Calculated properties

gas-phase reaction SiH2Cl2 + HCOOH → SiH2ClOCHO + HCl / ωB97X-D3(BJ) / activation entropy at 298 K and 1 bar relative to the separated reactants on the singlet surface: -172.3 J/(mol K) / ZPE contribution to ΔH‡ relative to the separated reactants on the singlet surface: 5.6 kJ/mol
homogeneous gas reaction in which WCl5 and Si2H6 swap ligands to yield WHCl4 and SiH3SiH2Cl / ωB97X-D3(BJ) / ΔS‡ (298 K, 1 bar, doublet path, vs. separated reactants): -162.2 J/(mol K) / ZPE(TS) − ΣZPE(isolated reactants) for the doublet path: 7.1 kJ/mol
gas-phase reaction Hf(N(CH3)2)3Cp + SiH3NHSiH3 → Hf(N(SiH3)2)(N(CH3)2)2Cp + HN(CH3)2, second reactant: a molecular model of an imide bridge; surface modeled: silicon nitride / ωB97X-D3(BJ) / activation entropy at 298 K and 1 bar relative to the separated reactants on the singlet surface: -239.9 J/(mol K) / ZPE contribution to ΔH‡ relative to the separated reactants on the singlet surface: 3.4 kJ/mol
gas-phase ligand exchange WH2Cp2 + Al(CH3)3 → WH2(CH3)Cp + Al(CH3)2Cp / ωB97X-D3(BJ) / activation entropy at 298 K and 1 bar relative to the separated reactants on the singlet surface: -214.4 J/(mol K) / ZPE contribution to ΔH‡ relative to the separated reactants on the singlet surface: 13.8 kJ/mol
gas-phase reaction Hf(CH3O)(MeCp)2(CH3) + Si(NH2)4 → Hf(NHSi(NH2)3)(MeCp)2(CH3) + CH3OH, second reactant: a molecular model of an amino group; surface modeled: silicon nitride / ωB97X-D3(BJ) / activation entropy at 298 K and 1 bar relative to the separated reactants on the singlet surface: -209.0 J/(mol K) / ZPE contribution to ΔH‡ relative to the separated reactants on the singlet surface: 0.0 kJ/mol
gas-phase reaction MoF6 + HCl → MoClF5 + HF / ωB97X-D3(BJ) / activation entropy at 298 K and 1 bar relative to the separated reactants on the singlet surface: -135.4 J/(mol K) / ZPE contribution to ΔH‡ relative to the separated reactants on the singlet surface: 3.2 kJ/mol
the gas-phase protolysis MoCl4 + HN(CH3)2 → Mo(N(CH3)2)Cl3 + HCl / ωB97X-D3(BJ) / S(TS) − S(separated reactants) at 298 K and 1 bar on the triplet path: -157.7 J/(mol K) / change in zero-point energy on going from the free reactants to the triplet transition state: -8.8 kJ/mol
homogeneous gas reaction in which HfF4 and Si2H6 swap ligands to yield HfHF3 and SiH3SiH2F / ωB97X-D3(BJ) / activation entropy at 298 K and 1 bar relative to the separated reactants on the singlet surface: -157.4 J/(mol K) / ZPE contribution to ΔH‡ relative to the separated reactants on the singlet surface: 7.3 kJ/mol